Simulation summary

Within r2SCAN+D3(BJ), Bi3SbSe3Te3 [P1] is found to have a unit-cell parameter a of 4.244 Å, a cell parameter along the b axis of 7.355 Å and a unit cell dimension c of 10.41 Å.

Within PBEsol, Fe₂Ni intermetallic [C2/m, #12] is found to have a unit-cell parameter a of 12.93 Å, a cell parameter along the b axis of 2.447 Å, a unit cell dimension c of 4.339 Å, a crystallographic density D_x of 8.688 g/cc, a ⟨d_NN⟩ of 2.447 Å and an angle between the a and c axes of the conventional cell of 108.4 degrees.